First-principles data

ABC-type thermal ALD of Mo on Mo(110) (A = Mo(CH2CHCH2)4, B = O3, C = H2), doses: 10 Pa for 2 s then 100 Pa for 10 s then 100 Pa for 10 s, with 5 s purges; a mean-field microkinetic model on r2SCAN+rVV10//rev-vdW-DF2 (worse than guessing on published processes) (remark: this model missed its lab check; the precursor already loosens a ligand as it lands; the model has no sink for the precursor's carbon, so any that stays limits growth; saturation is unsure, as dense layers rebuild the surface; self-limited growth); net growth per cycle (GPC) of Mo at 400 °C 1.1 atoms/nm²
bare TiN(100), tricarbonyl(cycloheptatriene)molybdenum adsorbed on a full inhibitor layer of butylphosphonic acid (bound by BuPO3H2 → PC4H10O3* + ½ H2; 5.6 per nm²), less one molecule per cell,, 1.78 nm² cell, gas at 10 Pa; transition-state theory on optB88-vdW//r2SCAN+rVV10 (remark: not checked against measurements; its electronic state is in doubt; with estimated vibrations); log₁₀ of the equilibrium fractional surface coverage of the undissociated molecule at 250 °C, reactions excluded -7.8
gas-phase reaction Ga(hfac) + H2O → Ga(OH) + Hhfac, hfac: hexafluoroacetylacetonato; PBE0-D3(BJ) (remark: not checked against measurements); ΔH(298 K) of reaction 65.1 kJ/mol; ΔS of reaction at T = 298 K and p = 1 bar 22 J/(mol K)
(101)-oriented alpha-cristobalite SiO2 with 4.9 Q3 Si-OH surface sites per nm², band of the bend of OH bonded to Si (mixed with the Si-O stretch of OH bonded to Si; motion of the slab's own bonds; 2 modes per cell) at the reacting site after the step O-Hf(C5H5)(NMe2)2* → O-HfH(C5H5)(NMe2)* + MeN=CH2 (earlier: HfCp(NMe2)3 binds at O-H and loses NMe2 as HNMe2), cell covering 1.6 square nanometres; rev-vdW-DF2 (remark: not checked against measurements; the product may have lower forms); infrared intensity per cell for polarization perpendicular to the surface 3.0 km/mol
electron-induced heterolytic cleavage SbCl3(NH3) → SbCl2(NH3)⁺ + Cl⁻ in the gas phase; ωB97M-V//ωB97X-D3(BJ) (remark: not checked against measurements); thermodynamic threshold energy at 0 K 6.37 eV
tetragonal rutile SnO2, zirconium-for-tin substitution, charge 0, atom: Sn with 6 O at 2.05 to 2.07 Å, 3.7 Å from the defect; r2SCAN ΔSCF (remark: such values missed their lab check, which had only other elements); Sn 3d XPS chemical shift relative to the defect-free host -0.01 eV; initial-state component of the tin 3d XPS chemical shift, referenced to the defect-free host -0.01 eV; screening contribution to the Sn 3d binding-energy shift with respect to the pristine crystal 0.00 eV
amorphous phase of In-Ga-Zn-O with 3:1:1 cation stoichiometry, O atom (bonded to 2 Ga and 1 Zn; 3.98 Å from the defect) at interstitial H (charge +1; as a hydroxyl; nearest metals In at 2.4 Å, In at 2.5 Å, In at 2.6 Å, Ga at 3.1 Å and In at 3.1 Å); HSE06 on r2SCAN geometries (remark: such values missed their lab check; a learned potential made the glass); ¹⁷O NMR quadrupolar coupling parameter C_Q 4.96 MHz
N dangling bond (backed by two Si) near the interface of Si3N4 on the polar faces of GaN, 2.7 Å into the amorphous Si3N4 from interface 1, the Ga face, (0001), of GaN against Si3N4, total charge 0, reaction: N• + H2 → N-H + H; HSE06 hybrid DFT (remark: one path at one site in one model; the bonds that change differ from those named; the released atom ends up bonded, not free; not checked against measurements); initial-state energy relative to the isolated neutral dangling bond and gas-phase H2 0.92 eV; ETS − E(DB⁰) − E(H2, gas) 1.35 eV; energy change from the isolated neutral dangling bond and gaseous H2 to the final state -0.69 eV; reaction energy from isolated reactants to isolated products -0.22 eV
wurtzite Zn0.67Mg0.33O with Ge on 2.08% of the cation sites and compensating vacancies on 2.08% of the cation sites, stress-free, one quasi-random Zn30Mg16GeO48 cell; GGA-PBEsol (remark: not checked against measurements); longitudinal sound velocity v33^D 6.34 km s⁻¹
the gas-phase dissociation Hf(MeCp)Me → Hf(MeCp) + CH3; PBE0-D3(BJ)//ωB97X-D3(BJ) (remark: not checked against measurements); bond dissociation energy at 0 K 3.06 eV
amorphous InGaZnO4, O atom (neighbours Zn at 1.93 Å (which has 4 O), In at 2.13 Å (5 O), In at 2.13 Å (5 O), Zn at 2.40 Å (6 O); 2.49 Å from the defect) at an O vacancy holding two H (charge +1; as two H on metals; the missing O was bonded to 1 Ga and 3 Zn; nearest metals Zn at 1.8 Å, Zn at 1.9 Å, Zn at 2.6 Å, Ga at 3.1 Å and In at 3.4 Å); LAK on r2SCAN geometries (remark: a learned potential made the glass; the structure isn't a minimum in HSE06; this form is never the stable one in HSE06); s-orbital spin population in the atom's PAW sphere 0.003 electrons; atomic p spin population (PAW sphere) 0.099 electrons
complex of hydrogen with silicon-site nitrogen close to where Al2O3 meets (001)-oriented Si, depth 3.5 Å in the Si, upper (001) face against Al2O3, interface 1; r2SCAN meta-GGA (remark: one site in one model; includes a wider rearrangement of the stack; the passivant doesn't stay bonded at the defect; not checked against measurements); binding energy (positive = bound) relative to interstitial H located 7.9 Å into the Si, with the Fermi level at the Si valence band maximum 1.50 eV
initially bare Si(100), with buckled dimers (p(2×2)), then modified (added HF: 5.1 per nm²), recoil ejection of H from the surface, kick along the outward normal to the H atom, which has 1 H-Si bond to the surface and is outermost, 1.18 nm² cell at 0 K; RPBE on r2SCAN geometries (remark: the same calculation in r2SCAN missed its lab check on differences between elements' cohesive energies); ΔE for removal of neutral H to infinity (all atoms frozen) 3.34 eV
[Ga(C5H7O2)(OH)(H2O)3]⁺ cation in water, octahedral, singlet, ligand bound by 2 carbonyl O; ligand, in any protonation state: acetylacetonate; ωB97M-V/SMD//B3LYP-D4 with no outer waters; orbital energy of the HOMO -9.231 eV; E(LUMO) (may correspond to a diffuse state) 0.394 eV; ΔG_solv (implicit solvent) -295.3 kJ/mol; dipole moment relative to the centre of mass 7.42 D
vapor-phase conversion of MoI4 and Si2H6 into MoHI3 and SiH3SiH2I by exchange of ligands; transition-state theory with Eckart tunneling on r2SCAN-D4//ωB97X-D3(BJ) (ωB97X-V for some structures) (remark: not checked against measurements); common logarithm of the high-pressure limiting rate coefficient in cm³ molecule⁻¹ s⁻¹ at 100 °C -25.2; common logarithm of the high-pressure limiting rate coefficient in cm³ molecule⁻¹ s⁻¹ at 200 °C -22.9; common logarithm of the high-pressure limiting rate coefficient in cm³ molecule⁻¹ s⁻¹ at 300 °C -21.3; common logarithm of the high-pressure limiting rate coefficient in cm³ molecule⁻¹ s⁻¹ at 400 °C -20.2
wurtzite GaN, silicon-for-gallium substitution, defect charge of +1; r2SCAN meta-GGA (remark: such values missed their lab check, which had only other elements); initial-state Ga 2p core-level shift (CLS) in binding energy vs. pristine bulk, mean over 12 atoms 3.2 Å from the defect centre 0.51 eV